Crystal  Space group  System  Theory  Remark  Result
(100) orthorhombic ScIn3AlN5 surface  Imm2  6.9 Å thick film  HSE06  -  computed Eg 1.43 eV
cubic Ti4Ni7AgAl4  P-43m  -  vdW-DF2  -  density of states N(E) averaged over approximately EF ± 0.4 eV 0.798 states/eV per atom
(010) orthorhombic TlGeI3 surface  Pnma  6.5 Å thick film  HSE06  -  conduction band minimum below the vacuum level 3.59 eV
Sc4GeO8  C2/m  (100) surface, 5.0 Å film  HSE06  -  mean nearest-neighbour distance 1.942 Å; separation of the film's two opposite outermost atomic planes 4.537 Å; shortest interatomic distance 1.897 Å
(001) triclinic Ca2MnN3 surface  P-1  5.8 Å thick film  PBEsol  -  conduction band minimum below the vacuum level 2.72 eV
purple plague (AuAl2)  Fm-3m  niobium incorporated on the aluminum sublattice, substitution level 1/16  PBEsol  -  density of states N(E) averaged over approximately EF ± 0.4 eV 0.310 states/eV per atom
rhombohedral Pt2CuIn4  R-3m  -  LDA  doubtful: it includes the strain energy of another functional's geometry  ΔHf -0.24 eV atom⁻¹
triclinic Sc6Ge2PS3  P-1  selenium incorporated on the sulfur sublattice (site 1 of 2), substitution level 1/9  PBEsol  -  density of states N(E) averaged over approximately EF ± 0.4 eV 0.281 states/eV per atom
In3GaN2As2  Cm  (010) surface, 3.8 Å film  PBEsol  -  surface energy γ 0.48 J/m2
tetragonal niobium oxide arsenate (NbAsO5)  P4/n  (100) face, 13.2 Å thick film  PBEsol  -  conduction band minimum below the vacuum level 5.53 eV
trigonal Ga2TeS  P-3m1  atomically thin sheet, number of layers: 2  HSE06+D3  -  average electron effective mass 0.19 m_0
CdAlAsSe  R3m  (11-20) surface, 6.2 Å film  PBEsol  -  surface energy γ 0.56 J/m2
ZrMo2B4  Immm  (010) surface, 8.2 Å film  SevenNet-0 (machine-learned potential)  -  surface energy γ 2.72 J/m2
tetragonal CaV2Ga4  I4/mmm  neutral calcium-on-gallium antisite, 28 atoms/cell  r2SCAN  -  mean outward relaxation of the nearest neighbours around the defect 0.112 Å; displacement d_max of the most displaced host atom 0.142 Å
(110) cubic LiNbIrAl surface  F-43m  4.3 Å thick film  HSE06  -  computed Eg 0.00 eV
hexagonal Ga3AlSe4  P6_3mc  neutral selenium vacancy (site 4 of 4), 48 atoms/cell  B1WC  -  computed largest spacing between adjacent energy levels near the Fermi level 1.177 eV; computed HOMO-LUMO energy gap ΔEHL 1.177 eV
(100) orthorhombic Fe5B2 surface  Cmmm  7.2 Å thick film  r2SCAN  -  net magnetic moment μ 1.81 Bohr magnetons per atom
Hf3In4  P4/mbm  (110) surface, 14.3 Å film  HSE12  -  computed Eg 0.00 eV
(001) monoclinic Pb2STe surface  C2/m  14.3 Å thick film  LDA  -  conduction band minimum below the vacuum level 3.85 eV
orthorhombic MgCd2Cu  Fmmm  -  PBEsol  -  computed Eg 0.00 eV
(11-20) trigonal HfNbCSn surface  P-3m1  8.2 Å thick film  HSE06  -  computed Eg 0.00 eV
rhombohedral LaYPS  R3m  -  HSEsol+SOC  -  density of states N(E) averaged over approximately EF ± 0.2 eV 0.291 states/eV per atom; average Fermi velocity 8.078 10⁵ m/s
SrWO4  Cmc21  (010) surface, 14.5 Å film  HSE06  -  conduction band minimum below the vacuum level 3.98 eV
orthorhombic Zn2CdS2Se  Cmc2_1  -  PET-MAD-S 1.6 (machine-learned potential)  -  volume per atom 22.3 Å^3/atom